Simulation summary

wurtzite Al0.67Sc0.33N(0001) capacitor with short-circuited Pt(111) electrodes, 8 cation planes thick, ordered alloy with zigzag chains of the rarer cation, fcc Pt strained to fit the film, abrupt single-domain model, polarized from bottom to top, with one N vacancy in the layer of cation plane 5 from the bottom, one per 55 Å², neutral cell, planes counted from the interface that the polarization points away from / r2SCAN+rVV10 (remark: not checked against measurements) / density of states at the Fermi level in cation plane 1: 0.020 per eV per cation / density of states at the Fermi level in cation plane 2: 0.0033 per eV per cation / density of states at the Fermi level in cation plane 3: 0.00038 per eV per cation / density of states at the Fermi level in cation plane 4: 9.1e-05 per eV per cation / density of states at the Fermi level in cation plane 5: 0.00022 per eV per cation / density of states at the Fermi level in cation plane 6: 0.00052 per eV per cation
short-circuited Ru(0001)/Pca2_1-Hf0.5Zr0.5O2(111)/Ru(0001) heterostructure, 6 cation planes thick, ordered alloy, hcp Ru strained to fit the film, abrupt single-domain model, polarization counted from cubic fluorite, with Al in place of the metal of the electrode's first plane at its top interface, polarized away from the top interface, planes counted from the interface that the polarization points away from / r2SCAN+rVV10 (remark: not checked against measurements) / density of states at the Fermi level in cation plane 1: 0.048 per eV per cation / density of states at the Fermi level in cation plane 2: 0.0025 per eV per cation / density of states at the Fermi level in cation plane 3: 0.00017 per eV per cation / density of states at the Fermi level in cation plane 4: 0.00037 per eV per cation / density of states at the Fermi level in cation plane 5: 0.0065 per eV per cation / density of states at the Fermi level in cation plane 6: 0.13 per eV per cation